DFT results

According to our DFT code (r2SCAN), boron-doped 4H-SiC with a doping concentration of 10^16.7 cm⁻³, grown at 1550 °C, an anion share of 1 and a hydrogen pressure of 10^−1 bar (remark: hydrogen from H2 or its compound with the anion, whichever gives it the lower chemical potential) has a log10 of the holes per cm³ of 16.48, a log10 of the solubility per cm³ of 18.88 and a supersaturation of -1.06 eV. According to VASP (PBEsol with hybrid band edges), WS2:Nb (N_Nb = 10^20.7 cm⁻³, T_growth = 900 °C, anion share = 0.88) has a log10 of the holes per cm³ of 20.70 and a supersaturation of 0.206 eV.